| formula | case | theory | remark | result |
|---|---|---|---|---|
| reaction Ta(N(CH3)2)2* → Ta(CH3NCH2)(N(CH3)2)* + H* on Al-terminated Al3Ta(110) | - | RPBE//rev-vdW-DF2 | this method puts whole depositions too far uphill | ΔE_rxn (species adsorbed separately) 0.04 eV |
| CHOH(a) → HCO(a) + H(a) on the Mo(321) facet | - | r²SCAN+rVV10//rev-vdW-DF2 | not checked against measurements | ΔE_rxn (species adsorbed separately) -1.71 eV |
| reaction Ru(PhEt)(chd)* + O* → Ru(chd)* + cyclo[C(CH2CH3)(O)CHCHCHCHCH]* on Ru(0001) | PhEt: ethylbenzene, chd: 1,3-cyclohexadiene | rev-vdW-DF2 | this method puts whole depositions too far uphill | ΔE_rxn (species adsorbed separately) -1.08 eV |
| splitting of adsorbed IrF into iridium and fluorine adatoms on the (111) face of iridium already covered with 2.9 iodine atoms per square nanometer | surface cell area 1.03 nm² | r²SCAN+rVV10//rev-vdW-DF2 | this method puts whole depositions too far uphill | ΔE_rxn (species adsorbed separately) 0.94 eV |
| AlH2(N(CH3)2)(ads) → AlH(N(CH3)2)(ads) + H(ads) on RhAl(110) (Al/Rh-terminated) | - | optB88-vdW//rev-vdW-DF2 | this method puts whole depositions too far uphill | ΔE_rxn (species adsorbed separately) -0.11 eV |
| amorphous SiO2 with 4.1 Si-CH3 per nm² | reaction MoOCl4 → MoOCl3* + Cl* (opening one of the surface's Si-O bonds), 1.45 nm² cell | HSE06-D3(BJ)//r²SCAN+rVV10 | not checked against measurements; may include the release of crowding strain; one patch of a glass that a learned potential made; the slab may have a lower form | energy change of reaction from isolated reactants to adsorbed products 0.21 eV |
| Ir(CH2CHCH2)2(CH2CCH2)* decomposition to Ir(CH2CHCH2)2* + CH2CCH2* on an Si-terminated IrSi(011) slab with axes labelled so that b < a < c | - | optB88-vdW//rev-vdW-DF2 | this method puts whole depositions too far uphill | ΔE_rxn (species adsorbed separately) 0.09 eV |
| the reaction SiCl2F2* → SiCl2F* + F* on Ni/Si-terminated NiSi(111) | - | rev-vdW-DF2 | not checked against measurements | ΔE_rxn (species adsorbed separately) -1.18 eV |
| dissociation step *Al(CH3)Cl2 → *AlCl2 + *CH3 on the (110) facet of W | - | RPBE//rev-vdW-DF2 | this method puts whole depositions too far uphill; a pose with a barely broken bond is lower | ΔE_rxn (species adsorbed separately) 0.19 eV |
| surface reaction MoO2Cl2* + SiCl3* ⟶ MoO2Cl* + SiCl4* on the Si-terminated tetragonal MoSi2(112) slab | - | rev-vdW-DF2 | this method puts whole depositions too far uphill; the surface itself rearranges | ΔE_rxn (species adsorbed separately) 0.40 eV |
| decomposition of adsorbed AlH(N(CH3)3) into adsorbed Al(N(CH3)3) and an adsorbed H atom on Co(0001) | - | optB88-vdW//rev-vdW-DF2 | this method puts whole depositions too far uphill | ΔE_rxn (species adsorbed separately) -0.17 eV |
| reaction cyclo[CH(SiI3)CHCHCHCH]* → cyclo[CH(SiI2)CHCHCHCH]* + I* on Si-terminated C49-TiSi2(021) (axes a < c < b) | - | RPBE//rev-vdW-DF2 | not checked against measurements | ΔE_rxn (species adsorbed separately) -0.49 eV |
| decomposition of adsorbed CNH2 to adsorbed NH2 and adsorbed atomic carbon over the Ni-terminated (100) surface of δ-Ni2Si (lattice constants b < a < c) | - | optB88-vdW//rev-vdW-DF2 | not checked against measurements | ΔE_rxn (species adsorbed separately) -0.03 eV |
| reaction Sc(acac)2* + H* → Sc(acac)* + Hacac* on Sc/Si-terminated ScSi(010) (axes c < a < b) | Hacac: acetylacetone (enol), acac: acetylacetonate | optB88-vdW//rev-vdW-DF2 | this method puts whole depositions too far uphill; the program warned about an electronic state | ΔE_rxn (species adsorbed separately) 2.77 eV |
| the reaction CH3CNHCH* → CH3CNHC* + H* on Rh(111) | - | RPBE//rev-vdW-DF2 | not checked against measurements | ΔE_rxn (species adsorbed separately) 0.19 eV |
| the reaction CHNH* → CNH* + H* on N-terminated ε-TaN(10-11) | - | rev-vdW-DF2 | not checked against measurements | ΔE_rxn (species adsorbed separately) 0.21 eV |
| H-passivated Si(100)-2×1 with each dimer atom bonded to one H | reaction Si-H* + Ru(C6H6)(chd) → Si-Ru(chd)(C6H6·H)* (Ru(C6H6)(chd) = (benzene)(1,3-cyclohexadiene)ruthenium), 1.18 nm² supercell | rev-vdW-DF2//r²SCAN+rVV10 | not checked against measurements | energy change of reaction from isolated reactants to adsorbed products -0.59 eV |
| CHCHCHCHCHC(a) → CHCHCCHCHC(a) + H(a) on the Ni(111) facet | - | r²SCAN+rVV10//rev-vdW-DF2 | not checked against measurements | ΔE_rxn (species adsorbed separately) 0.10 eV |
| reaction AlH(iPr-amd)* → Al(iPr-amd)* + H* on Al/Co-terminated CoAl(110) | iPr-amd: N,N'-diisopropylacetamidinate | RPBE//rev-vdW-DF2 | this method puts whole depositions too far uphill | ΔE_rxn (species adsorbed separately) -0.04 eV |
| a-Si2N2O with mixed termination (1.7 NH2 + 3.4 OH + 3.4 NH per nm²) | reaction Ru(tmm)(CO)3 → Ru(tmm)(CO)2* + CO (Ru(tmm)(CO)3 = tricarbonyl(trimethylenemethane)ruthenium) at a full inhibitor layer of (dimethylamino)trimethylsilane (bound by SiMe3(NMe2) + H* → SiC3H9* + C2H7N; 2.5 per nm²), 1.18 nm² supercell | rev-vdW-DF2//r²SCAN+rVV10 | not checked against measurements; a spectator ligand has slipped on or left its metal; its edge-sharing tetrahedra may be unusually reactive; one patch of a glass that a learned potential made; the slab has a lower form | energy change of reaction from isolated reactants to adsorbed products 2.29 eV; reaction energy between isolated reactants and isolated products 2.41 eV |
| CH3O(a) → CH3(a) + O(a) on TiN(100)-N/Ti | - | rev-vdW-DF2 | not checked against measurements | ΔE_rxn (species adsorbed separately) 0.04 eV |
| the reaction RuF* + H* → Ru* + HF* on Ru/Si-terminated CsCl-type RuSi(110) | - | rev-vdW-DF2 | this method puts whole depositions too far uphill | ΔE_rxn (species adsorbed separately) 1.02 eV |
| bare Cu(111) | reaction Si(nPr)(OMe)3 → C6H15O3Si* + H* (by C-H scission; Si(nPr)(OMe)3 = trimethoxy(propyl)silane), 1.48 nm² cell | rev-vdW-DF2//r²SCAN+rVV10 | not checked against measurements | adsorbed-product state energy with respect to the isolated reactants (with annealing of the surface) -0.12 eV |
| splitting of Al(C2H5)Br2* into AlBr2* and C2H5* on the Al3Ti(110) surface with aluminum as the outermost layer | - | r²SCAN+rVV10//rev-vdW-DF2 | this method puts whole depositions too far uphill | ΔE_rxn (species adsorbed separately) 0.31 eV |